## La2Zn5Al3 in No. 115
HISS+SOC results
volume: 20 Å3/atom

## H5NCl2 in Imm2
r2SCAN+D3(BJ) results
volume: 14 Å3/atom

## ScCo5 in No. 191
DFT-PBEsol results
volume: 12 Å3/atom

## Ir8Ni in I4/mmm, +1.5% uniaxial strain along [100]
DFT-HSE06 results
volume: 14 Å3/atom

## Ag7Ni in C2/m
DFT-PBEsol results
volume: 16 Å3/atom

## Y3NiZn2Al3 in No. 189, ε_[0001] = -2%, uniaxial
vdW-DF2 results
volume: 21 Å3/atom

## CaAg4P2 in No. 166
DFT-r2SCAN results
volume: 19 Å3/atom

## indium monoselenide (InSe) in No. 139, -3% equibiaxial strain in (110)
DFT-r2SCAN results
volume: 24 Å3/atom

## K2AlF6 in P-3m1, at 5 GPa
DFT-PBEsol results
volume: 12 Å3/atom

## LaRhP in No. 194
DFT-r2SCAN results
volume: 21 Å3/atom

## MnAu6Cd in No. 12
DFT-PBEsol results
volume: 17 Å3/atom

## Ag9Al5Zn in No. 146
DFT-r2SCAN results
volume: 18 Å3/atom

## CuAgF2 in Pmma
SevenNet-0 (machine-learned potential) results
remark: doubtful: it relaxed to a cell whose proportions differ from the given one's by over 8%
volume: 13 Å3/atom

## Y3ScGeBiTe2 in No. 6
optB88-vdW results
volume: 28 Å3/atom

## Co4PdNi in P-6m2
DFT-PBEsol results
volume: 11 Å3/atom

## W6PtRh in P4/mmm
DFT-PBEsol results
volume: 15 Å3/atom